Computed values

With r2SCAN, against HSE06's band edges, we obtain for Pd on Ga's site in GaAl3N4 (Pm) a donor depth below Ec of 3.61 eV, an acceptor ionization energy of 2.66 eV, a trap depth of the deepest defect level, relative to the nearest band edge of 2.27 eV, a defect-related photoluminescence (PL) peak energy of 2.19 eV and a classical capture barrier of 2.51 eV.

Calculations on monoclinic FO₁₀Si₃Y₃ (No. 14) with DFT (r2SCAN) yield a total magnetic moment per atom of 0.00 Bohr magnetons per atom.

With BEEF-vdW, we obtain for hexagonal Co₃Zr₇ (No. 186) a total magnetic moment per atom of 0.00 Bohr magnetons per atom.

With DFT (r2SCAN), we obtain for triclinic Ga₃IrN₂₀O₅₆ (No. 1) a density of 2.53 g/cc, an energy relative to the most stable decomposition products of 28 meV atom⁻¹ and a cohesive energy of 3.73 eV per atom.

Calculations on stephanite (Ag₅S₄Sb) with r2SCAN+rVV10 yield an E_form of -0.17 eV per atom.

Calculations on the (112̄1) surface of CaCu5-type Fe₅Th with DFT (r2SCAN) yield a surface energy of 1.95 J m⁻².

Calculations on CsAlSe2 (C2/c) with r2SCAN+rVV10 yield an E_form of -1.39 eV per atom.

Calculations on orthorhombic Ca₄CuGa₃ (No. 25) with r2SCAN+rVV10 yield a lowest energy change on exchanging the positions of two dissimilar atoms of -0.06 eV.

With hybrid DFT (HSE06), we obtain for orthorhombic Ca₅Sb₂Te₂ (No. 64) an E_form of -1.44 eV per atom.

With DFT (r2SCAN), we obtain for a neutral La monovacancy in orthorhombic CaIn₄LaPd₂ (No. 38) (La-rich chemical potentials) an E_f of 2.57 eV.

Calculations on MgZrN2 (I41/amd) (face: (1 0 0)) with a search for surface states (r2SCAN) yield a calculated combined extension of occupied and unoccupied surface states into the gap of 0.08 eV, a calculated energy by which filled surface states extend into the bandgap of 0.08 eV and a calculated extent of unoccupied surface states into the band gap of 0.00 eV.

With r2SCAN+rVV10, we obtain for (H3O)4HfIrF12 (P-1) an E_form of -1.87 eV per atom.